Simulation summary

Compound & Space group & Method & Formation energy [eV per atom] & lab value \\
\hline
Ca7Cu8NiO16 & Pmm2 & r2SCAN+U & -1.88 & - \\
Zn2Be3Te5 & C2 & r2SCAN meta-GGA & -0.50 & - \\
W2Pt2C & P63/mmc & r2SCAN meta-GGA & -0.18 & - \\
Ac$_2$S$_2$Te & P$\bar{3}$m1 & r2SCAN+rVV10 & -2.38 & - \\
LaO$_3$Tl & P3m1 & r2SCAN meta-GGA & -2.15 & - \\
Li$_4$O$_6$TeZn & C2/c & HSE06 hybrid DFT & -1.75 & - \\
ThGeS4 & I41/a & r2SCAN+rVV10 & -1.27 & - \\
C$_2$NbW & P6$_3$/mmc & r2SCAN meta-GGA & -0.18 & - \\
B3P2N & Cmc21 & HSE06+D3 & -0.51 & - \\
Ge$_5$Ir$_4$ & P$\bar{4}$c2 & DFT (PBEsol) & -0.36 & - \\
Au2Ti5N4 & R-3m & r2SCAN meta-GGA & -1.51 & - \\
GeSSe & Pmmn & r2SCAN meta-GGA & -0.30 & - \\
As$_2$S$_9$ & R$\bar{3}$c & r2SCAN+rVV10 & -0.01 & - \\
B$_2$CTiV & R3m & r2SCAN meta-GGA & -0.85 & - \\
BaTiO3 & Amm2 & HSE06 hybrid DFT & -3.23 & BaTiO3 (P4mm): formation enthalpy -397.6 kcal/mol (298 K) \\
Al$_4$Ba$_6$Mg$_{19}$ & R3m & r2SCAN meta-GGA & -0.13 & - \\